First-principles data

At the HSE06 level, the neutral sulfur vacancy (site 2 of 6) in ZnCd$_{5}$S$_{6}$ (Pm, #6) (cell size N$_{atoms}$ = 24) shows a computed max. energy gap near E$_{F}$ of 2.276 eV and a computed occupied-unoccupied gap of 2.276 eV.

According to r²SCAN, the (010) facet of Ga$_{2}$PdY (Cmcm, #63) (film 15.0 angstroms in thickness) has a surface formation energy of 1.2 J/m^2.

At the r2SCAN+rVV10 level, Ni$_{12}$Pd$_{2}$PtFe (Pmm2, #25) shows an average DOS within approximately ±0.4 eV of the Fermi level of 1.156 states/eV per atom, a spin polarization P close to the Fermi level of -74.76 % and a highest spin magnetic moment among all atomic sites of 3.234 μ_B.

According to MACE-MPA-0 (machine-learned potential), Cu$_{4}$Pt$_{2}$Co (P1, #1) has a cell volume per atom of 13 Å^3/atom.

At the MS0 level, selenium replacing phosphorus (next to 4 In) in AlIn$_{7}$P$_{2}$Sb$_{6}$ (Pm, #6) (1/4 substitution) (remark: doubtful: it includes the strain energy of another functional's geometry) shows a substitution energy E$_{sub}$ of -0.2 eV.

According to PBEsol, the (110) facet of PdMoTi$_{2}$ (Fm-3m, #225) (film 6.6 angstroms in thickness) has a surface formation energy of 2.5 J/m^2.

At the r²SCAN level, Sb substituting for Sn (Sb_{Sn}) (site 1 of 2) in Sn2PbMgTe4 (P2/m) (substituted fraction x = 1/8) (remark: doubtful: the k-mesh, or the interpolation on it, may be too coarse) shows an average bond length at the dopant site (6 nearest neighbors) of 3.212 Å.

At the HSE06+D3(BJ) level, a 2D form of Bi$_{2}$Eu$_{3}$S$_{4}$F$_{4}$ (I4/mmm, #139) (1L) shows a computed E$_{g}$ of 0.0 eV.

According to HISS, the (110) surface of chalcopyrite CuBSe2 (I-42d) (3.7 Å film) has an ionization potential of 6.8 eV.

According to HSE06, the (001) facet of Co$_{4}$ZrP$_{2}$ (P4$_{2}$/mnm, #136) (film 3.5 angstroms in thickness) (remark: doubtful) has a computed E$_{g}$ of 0.3 eV.

At the r2SCAN+D3(BJ) level, a 2D form of Pt$_{4}$SSe$_{4}$Te$_{3}$ (Pm, #6) (1L) (remark: doubtful) shows an ionization potential of 4.9 eV.

At the r²SCAN level, CuNi$_{8}$Co$_{4}$ (C2/m, #12) shows an average DOS within approximately ±0.4 eV of the Fermi level of 0.985 states/eV per atom, a spin polarization P close to the Fermi level of -71.57 % and a highest spin magnetic moment among all atomic sites of 2.080 μ_B.

At the PBEsol level, the (001) surface of ErPdGa (Pnma) (3.8 Å film) shows a work function of 2.8 eV.

At the PBEsol level, GaAl$_{3}$Cd$_{4}$As$_{4}$S$_{4}$ (R3m, #160) shows a θ$_{D}$ from elastic constants of 291.0 K.

At the r2SCAN+rVV10 level, Mg substituting for Mn in MnPd5S (P4/mmm) (1 in 4) shows an average DOS within approximately ±0.4 eV of the Fermi level of 0.375 states/eV per atom, a spin polarization P close to the Fermi level of 9.93 %, a net magnetic moment of the simulation cell (spin only) of 14.94 μ_B and a highest spin magnetic moment among all atomic sites of 4.397 μ_B.

At the LDA level, a neutral hafnium antisite on the palladium site (site 1 of 4) in Sn$_{2}$Pd$_{9}$Hf (P4/mmm, #123) (cell size N$_{atoms}$ = 24) shows an average DOS within approximately ±0.4 eV of the Fermi level of 0.441 states/eV per atom.

At the HSEsol level, YNi2Ge (P63/mmc) shows an average DOS within approximately ±0.2 eV of the Fermi level of 0.473 states/eV per atom.

At the PBEsol level, a slab model of the (110) surface of HfO$_{2}$ (approximately 11 Å thick, with Se on the outermost O sites) shows a work function of 3.9 eV.

According to r²SCAN, Al$_{2}$MoTi$_{2}$ (P-1, #2) has an average DOS within approximately ±0.4 eV of the Fermi level of 0.682 states/eV per atom.

According to PBEsol, a neutral Si antisite on the Co site (Si_{Co}) in Co2DySi2 (I4/mmm) (calculated in a cell of 25 atoms) has an average DOS within approximately ±0.4 eV of the Fermi level of 1.392 states/eV per atom, a spin polarization P close to the Fermi level of -57.03 %, a net magnetic moment of the simulation cell (spin only) of 25.09 μ_B and a highest spin magnetic moment among all atomic sites of 4.794 μ_B.

According to HSE06, Tl$_{2}$Li$_{4}$ICl$_{5}$ (I-42m, #121) (remark: doubtful) has an orientationally averaged effective hole mass (harmonic average) of 1.889 m₀.

According to HSE06@PBE, a sheet of Ga2SeS (R3m) (2 layers) has a computed direct band gap of 2.653 eV.

According to r²SCAN, Nb substituting for Ag (site 2 of 2) in Ag3AsS4 (Pmn21) (1 in 12) has a substitution energy E$_{sub}$ of -1.8 eV.

According to r2SCAN+rVV10, the (110) facet of NiRuY$_{2}$ (Fm-3m, #225) (film 9.5 angstroms in thickness) has a work function of 3.6 eV.